First-principles data

Crystal; Symmetry; Case; Method; Computed band gap [eV]
Sr3Ca4; I4/mmm; -; DFT-PBEsol; 0.00
Rb2NiSb2 (1 0 0); Cmcm; 14.7 Å film; hybrid DFT (HSE06); 1.00